At the hybrid DFT (HSE06) level, CsKNb2O6 (space group R3m) (remark: doubtful: the cell and its end members may not have kept one structure) shows an E_mix (ref. KNbO3 and CsNbO3, both R3m) of 25.94 meV atom⁻¹.